Calculated properties

DFT-r2SCAN run on HfZr3Ta2Nb2Ge4 in C2 finished: mean distance from Zr to its 5 nearest neighbours = 2.805 Å, mean distance from Hf to its 5 nearest neighbours = 2.803 Å